Computed values

We ran PBE on Mg4Cd2In2Te in I4/mmm (wavelength: 800, thickness: 10) and found that its chroma C* is 3, its share of sunlight that a flat surface absorbs is 15 %, its transmittance of daylight through a film 10 nm thick is 24 %, its width of the hyperbolic range of photon energy is 0.00 eV and its contrast of the reflectance between polarisations at 800 nm is 0 points. When Ta2Ti in I4/mmm (wavelength: 633, thickness: 10) is calculated with PBE, the chroma C* is 6, the share of sunlight that a flat surface absorbs is 34 %, the share of daylight that a film 10 nm thick passes is 35 % and the width of the hyperbolic range of photon energy is 0.00 eV. We ran r²SCAN on RhTi in Cmcm (wavelength: 633, thickness: 10) and found that its chroma C* is 5, its share of sunlight that a flat surface absorbs is 43 %, its transmittance of daylight through a film 10 nm thick is 21 %, its width of the hyperbolic range of photon energy is 0.00 eV and its contrast of the reflectance between polarisations at 633 nm is 3 points. When Cu3Se8 in R-3 is calculated with r²SCAN, the chroma C* is 15, the lightness L* is 58, the redness a* is -3, the yellowness b* is -15, the share of sunlight that a flat surface absorbs is 54 % and the transmittance of daylight through a film 200 nm thick is 1 %. We ran PBEsol on CaPd2Sn in Fm-3m (wavelength: 633, thickness: 10) and found that its chroma C* is 17, its share of sunlight that a flat surface absorbs is 37 %, its share of daylight that a film 10 nm thick passes is 42 % and its width of the hyperbolic range of photon energy is 0.00 eV. When CaIr2Si2 in I4/mmm (wavelength: 532, thickness: 10) is calculated with PBEsol, the chroma C* is 13, the share of sunlight that a flat surface absorbs is 48 %, the transmittance of daylight through a film 10 nm thick is 29 %, the width of the hyperbolic range of photon energy is 0.00 eV and the contrast of the reflectance between polarisations at 532 nm is 17 points. When Cu2La2Mg in Cmmm (wavelength: 633, thickness: 10) is calculated with r²SCAN, the chroma C* is 10, the share of sunlight that a flat surface absorbs is 37 %, the transmittance of daylight through a film 10 nm thick is 35 %, the width of the hyperbolic range of photon energy is 0.00 eV and the contrast of the reflectance between polarisations at 633 nm is 7 points. We ran r²SCAN on NiPSr in P6_3/mmc (wavelength: 633, thickness: 10) and found that its chroma C* is 22, its share of sunlight that a flat surface absorbs is 47 %, its share of daylight that a film 10 nm thick passes is 57 % and its width of the hyperbolic range of photon energy is 0.89 eV. We ran PBE on YSn3Sb4 in Pm-3m (wavelength: 532, thickness: 10) and found that its chroma C* is 7, its share of sunlight that a flat surface absorbs is 25 %, its share of daylight that a film 10 nm thick passes is 24 % and its width of the hyperbolic range of photon energy is 0.00 eV. We ran PBEsol on AsCaCuSb in P4/nmm (wavelength: 633, thickness: 10) and found that its chroma C* is 19, its share of sunlight that a flat surface absorbs is 39 %, its transmittance of daylight through a film 10 nm thick is 63 %, its width of the hyperbolic range of photon energy is 0.49 eV and its contrast of the reflectance between polarisations at 633 nm is 49 points. We ran PBEsol on CaMgPb2 in P4/mmm (wavelength: 633, thickness: 10) and found that its chroma C* is 7, its share of sunlight that a flat surface absorbs is 24 %, its transmittance of daylight through a film 10 nm thick is 36 %, its width of the hyperbolic range of photon energy is 0.00 eV and its contrast of the reflectance between polarisations at 633 nm is 11 points. When CaInPd2 in Fm-3m (wavelength: 633, thickness: 10) is calculated with PBE, the chroma C* is 12, the share of sunlight that a flat surface absorbs is 31 %, the transmittance of daylight through a film 10 nm thick is 50 %, the width of the hyperbolic range of photon energy is 0.00 eV and the contrast of the reflectance between polarisations at 633 nm is 0 points. When Mo2In9S4 in P-3m1 (wavelength: 633, thickness: 10) is calculated with r2SCAN+rVV10, the chroma C* is 7, the share of sunlight that a flat surface absorbs is 18 %, the transmittance of daylight through a film 10 nm thick is 29 %, the width of the hyperbolic range of photon energy is 0.16 eV and the contrast of the reflectance between polarisations at 633 nm is 9 points. We ran PBE on GaNiSi in F-43m (wavelength: 532, thickness: 10) and found that its chroma C* is 18, its share of sunlight that a flat surface absorbs is 35 %, its share of daylight that a film 10 nm thick passes is 23 % and its width of the hyperbolic range of photon energy is 0.00 eV. We ran PBEsol on CF2Ti2 MXene (wavelength: 633, thickness: 10) and found that its chroma C* is 15, its share of sunlight that a flat surface absorbs is 48 %, its share of daylight that a film 10 nm thick passes is 53 % and its width of the hyperbolic range of photon energy is 1.45 eV. We ran PBEsol on BaTe2Y in P6_3/mmc (wavelength: 633, thickness: 200) and found that its chroma C* is 13, its share of sunlight that a flat surface absorbs is 67 %, its transmittance of daylight through a film 200 nm thick is 8 %, its width of the hyperbolic range of photon energy is 0.00 eV and its contrast of the reflectance between polarisations at 633 nm is 6 points.